First-principles data

1. PaSO in F4̄3m, (110) surface, 4.2 Å slab: r²SCAN mean nearest-neighbor separation 2.256 Å, geometric slab thickness excluding atomic radii 3.349 Å, min. internuclear distance 2.040 Å
2. eta carbide (Fe₂C), (001) surface, 4.2 Å slab: GGA-PBEsol mean nearest-neighbor separation 1.861 Å, geometric slab thickness excluding atomic radii 2.940 Å, min. internuclear distance 1.833 Å
3. ordered Sr₀.₂₅Ca₀.₇₅O in C2/m, (010) surface, 3.4 Å slab: GGA-PBEsol mean nearest-neighbor separation 2.156 Å, geometric slab thickness excluding atomic radii 2.417 Å, min. internuclear distance 2.133 Å
4. B19 TiPt in Pmma, (100) surface, 11.4 Å film: GGA-PBEsol mean nearest-neighbor separation 2.647 Å, geometric slab thickness excluding atomic radii 9.272 Å, min. internuclear distance 2.596 Å